Simulation summary

formula, case, method, remark, result
"hexafluoroacetylacetone (enol) adsorbed on TiN(111), with a full layer of O in the places of the next N, and H on one O in three", "molecular adsorbate, areal density 1.08 nm⁻²", vdW-DF2, not checked against measurements; an idealized termination; a bond of the surface opens, binding energy to the surface (negative if bound) -1.55 eV
"Si2H6 adsorbed on fluorinated monoclinic HfO2(001), with 7.6 bridging F per nm²", "coverage 0.95 per nm², intact", r2SCAN+rVV10, "not checked against measurements; one of several forms of this termination; the surface is metastable, as it has a lower form", binding energy to the surface (negative if bound) -0.60 eV
"C2H4/H:4H-SiC(0001), with each top-layer Si bonded to a single H", "molecular adsorbate, areal density 1.02 nm⁻²", HSE06-D3//r2SCAN+rVV10, not checked against measurements, binding energy to the surface (negative if bound) -0.19 eV
AlF2I on Al/Ni-terminated NiAl(110), -, optB88-vdW//rev-vdW-DF2, the same calculation in rev-vdW-DF2 missed its lab check; a bond is so stretched that an adsorbate may be little more than its pieces, "ΔE_ads (negative for stable adsorption) -2.03 eV; formation energy taking Al(s), HF(g), HI(g) and H2(g) as the reference states -5.71 eV"
F(ads) on W(110), -, rev-vdW-DF2, this method missed its lab check, ΔE_ads (negative for stable adsorption) -5.08 eV; ΔE_form (ref. HF(g) and H2(g)) -1.19 eV
RuCpEt(CO)2 adsorbed on amorphous SiO2 with 2.1 OSiMe3 and 2.1 OH per nm², "coverage 0.69 per nm², intact", r2SCAN+rVV10, "not checked against measurements; one small patch, and a learned potential made the glass; the surface is metastable, as it has a lower form", binding energy to the surface (negative if bound) -0.80 eV
GaEt3 adsorbed on a free monolayer of MoS2, "molecular adsorbate, areal density 0.72 nm⁻²", ωB97M-V//r2SCAN+rVV10, not checked against measurements, binding energy to the surface (negative if bound) -0.87 eV
"InMe3 adsorbed on hydroxylated anatase TiO2(001), with 4.7 terminal OH per nm²", "coverage 0.78 per nm², intact", ωB97M-V//r2SCAN+rVV10, not checked against measurements; the real surface's reconstruction is left out, binding energy to the surface (negative if bound) -0.97 eV
O2/Ir(111) with 1.9 EtCp nm⁻² preadsorbed, lateral cell area: 1.61 nm², RPBE//rev-vdW-DF2, the same calculation in rev-vdW-DF2 missed its lab check on clean surfaces, ΔE_ads (negative for stable adsorption) -1.05 eV
"C2H6 adsorbed on Ge(100)-(2×1), with one H on each dimer atom", "coverage 0.78 per nm², intact", ωB97M-V//r2SCAN+rVV10, not checked against measurements, binding energy to the surface (negative if bound) -0.25 eV
"Ti(NEtMe)4 adsorbed on hydroxylated α-Al2O3(0001), with 15.3 bridging OH per nm²", "molecular adsorbate, areal density 0.73 nm⁻²", HSE06-D3//r2SCAN+rVV10, not checked against measurements, binding energy to the surface (negative if bound) -1.15 eV
HCN adsorbed on Si-terminated C54-TiSi2(111), -, rev-vdW-DF2, this method missed its lab check, "ΔE_ads (negative for stable adsorption) -1.69 eV; formation energy taking CH4(g), NH3(g) and H2(g) as reference states 1.52 eV"
Si2Cl6 on clean Ru(0001), "molecular adsorbate, areal density 0.99 nm⁻²", r2SCAN+rVV10, "this method missed its lab check; at best metastable, as a reacted form is lower in r2SCAN+rVV10", binding energy to the surface (negative if bound) -0.93 eV
"PH3 adsorbed on fluorinated bixbyite In2O3(111), with 3.4 bridging F per nm²", "coverage 0.56 per nm², intact", r2SCAN+rVV10, not checked against measurements, binding energy to the surface (negative if bound) -0.85 eV
MoI4 on Si-terminated hexagonal MoSi2(10-11), -, optB88-vdW//rev-vdW-DF2, the same calculation in rev-vdW-DF2 missed its lab check; the surface itself rearranges, "ΔE_ads (negative for stable adsorption) -3.42 eV; formation energy relative to Mo(s), HI(g) and H2(g) -4.69 eV"
"cyclo[CH(SiI3)CHCHCHCH](ads) on TaSi2(10-12), Si-terminated", -, rev-vdW-DF2, this method missed its lab check, "ΔE_ads (negative for stable adsorption) -1.48 eV; formation energy with HI(g), SiH4(g), CH4(g) and H2(g) as reference species 2.33 eV"
"SiI4 on mono-H-terminated Si(100)-(2×1), both dimer atoms carrying one H each", "molecular adsorbate, areal density 0.85 nm⁻²", ωB97M-V//r2SCAN+rVV10, not checked against measurements, binding energy to the surface (negative if bound) -0.60 eV
Al(CH3)Cl2 adsorbed on Al/Sc-terminated Al3Sc(111), -, RPBE//rev-vdW-DF2, the same calculation in rev-vdW-DF2 missed its lab check, "ΔE_ads (negative for stable adsorption) -0.78 eV; formation energy taking Al(s), CH4(g), HCl(g) and H2(g) as the reference states -2.20 eV"
HfI4 adsorbed on a β-Si3N4(0001) surface terminated with 6.0 NH2 nm⁻² and 6.0 NH nm⁻², "molecular adsorbate, areal density 0.67 nm⁻²", ωB97M-V//r2SCAN+rVV10, not checked against measurements, binding energy to the surface (negative if bound) -1.36 eV
tBuOH adsorbed on bare Rh(111), "molecular adsorbate, areal density 1.01 nm⁻²", r2SCAN+rVV10, this method missed its lab check, binding energy to the surface (negative if bound) -1.05 eV
"OH adsorbed on hydroxylated hexagonal La2O3(0001), with 10.0 OH per nm²", "molecular adsorbate, areal density 0.83 nm⁻²", RPBE-D3//r2SCAN+rVV10, "not checked against measurements; one of several forms of this termination; the surface is metastable, as it has a lower form", binding energy to the surface (negative if bound) -1.59 eV
CO adsorbate on a bare m-ZrO2(-111) slab, "molecular adsorbate, areal density 0.75 nm⁻²", RPBE-D3//r2SCAN+rVV10, -, binding energy to the surface (negative if bound) -0.39 eV
DMAC (AlMe2Cl) on bare Pt(111), "molecular adsorbate, areal density 0.94 nm⁻²", RPA@PBEsol//r2SCAN+rVV10, "not checked against measurements; partly dissociated, with a bond stretched by over 18%; counts from the monomer, though the vapour can be largely dimers", binding energy to the surface (negative if bound) -2.23 eV
Al(N(CH3)2)2(Me-amd) adsorbed on Al/Rh-terminated RhAl(110), "Me-amd: N,N'-dimethylacetamidinate", RPBE//rev-vdW-DF2, the same calculation in rev-vdW-DF2 missed its lab check, "ΔE_ads (negative for stable adsorption) -0.14 eV; formation energy taking Al(s), CH4(g), NH3(g) and H2(g) as the reference states 8.59 eV"
SiH4 adsorbed on Br-precovered Mo(110) with 3.6 Br atoms per nm², lateral cell area: 1.12 nm², RPBE//rev-vdW-DF2, the same calculation in rev-vdW-DF2 missed its lab check on clean surfaces; an adsorbed state may be short-lived; it may split as it lands, ΔE_ads (negative for stable adsorption) -1.44 eV; coverage-induced change in adsorption energy from the clean surface (positive if weaker) 0.38 eV
"CH3CHCH2 adsorbate on CoSi2(111), Si-terminated", -, RPBE//rev-vdW-DF2, the same calculation in rev-vdW-DF2 missed its lab check, ΔE_ads (negative for stable adsorption) 0.20 eV; ΔE_form (ref. CH4(g) and H2(g)) 3.24 eV
"CH4 on Cl-terminated Si0.5Ge0.5(100)-(2×1), with one Cl per dimer atom", "molecular adsorbate, areal density 0.82 nm⁻²", ωB97M-V//r2SCAN+rVV10, not checked against measurements; one random arrangement of the alloy, binding energy to the surface (negative if bound) -0.12 eV
IrF4 adsorbed on Si-terminated IrSi(011) (axes b < a < c), -, RPBE//rev-vdW-DF2, "the same calculation in rev-vdW-DF2 missed its lab check; some starts fell apart, so it may be short-lived", "ΔE_ads (negative for stable adsorption) -3.20 eV; formation energy relative to Ir(s), HF(g) and H2(g) 1.16 eV"
"atomic H adsorbed on bare NiSi(010), in the setting Pnma, whose b is the shortest axis", areal density of adsorbates: 0.89 nm⁻², r2SCAN+rVV10, "not checked against measurements; the thin slab distorts; the surface is metastable, as it has a lower form", binding energy to the surface (negative if bound) -3.01 eV; adsorption energy with respect to 1/2 H2(g) -0.67 eV